DFT results

Crystal & Case & Functional & Remark & BE(Ir 4f7/2) relative to the Fermi edge with single-line experimental calibration [eV] & XPS chemical shift of Ir 4f7/2 from the substrate component [eV] & Initial-state term of ΔE$_B$(Ir 4f7/2) relative to the substrate line [eV] & Ir 4f7/2 core-level shift from the substrate line (final-state part only) [eV] \\
\hline
pristine Ir(111) & surface Ir atom (bonded to 9 Ir, and to Br of the adsorbate; level with the adsorbate-free surface's top heavy atom; one of 3 alike) beside reacted HBr (split into Br (on Ir) and H (on Ir)), coverage = 0.98/nm2 & r2SCAN ΔSCF on r2SCAN+rVV10 geometries & other products may be lower & 60.44 & -0.37 & -0.37 & 0.00 \\